{"compound": "Cs4Au6S5", "space_group": "P31m", "system": "+1% uniaxial deformation along [0001]", "method": "HSE06@PBE", "calculated smallest direct gap [eV]": 3.162}
{"compound": "ordered Mg0.5Cd0.5Te", "space_group": "P-4m2", "system": "-1.6% uniaxial deformation along [001]", "method": "HSE06@PBE", "calculated smallest direct gap [eV]": 2.081}
{"compound": "Pb4SnSe3Te2", "space_group": "Cm", "method": "r²SCAN", "calculated smallest direct gap [eV]": 0.670}
{"compound": "CdI2-type HfS2", "method": "HSE", "calculated smallest direct gap [eV]": 2.687}